First-principles data

SrCaN12 (F222)
functional: HSE06
mean interatomic distance between calcium and its 8 nearest neighbouring atoms: 2.599 Å

Ca2SnF8 (C2/m)
functional: r2SCAN
mean interatomic distance between calcium and its 8 nearest neighbouring atoms: 2.388 Å

Ca2PbSnO6 (P2_1/c)
functional: r2SCAN
mean interatomic distance between calcium and its 8 nearest neighbouring atoms: 2.553 Å